{"formula": "w-Al0.667Mg0.222Ta0.111N with a 180° domain wall on (10-10)", "case": "inversion boundary IDB* with zigzag structure, one sample of random alloy disorder on 216 sites", "xc": "PBEsol on r2SCAN+rVV10 geometries", "remark": "not checked against measurements; the walls aren't all flat", "domain wall energy per unit area [mJ/m²]": 195, "average activation energy per unit wall area for moving a flat domain wall by one step [mJ/m²]": 289}
{"formula": "w-Zn0.583Mg0.417O with a 180° domain wall on (11-20)", "case": "armchair polarity-inversion boundary, single sample of random alloy occupancy over 240 sites", "xc": "PBEsol on r2SCAN+rVV10 geometries", "remark": "not checked against measurements", "domain wall energy per unit area [mJ/m²]": 175, "average activation energy per unit wall area for moving a flat domain wall by one step [mJ/m²]": 123}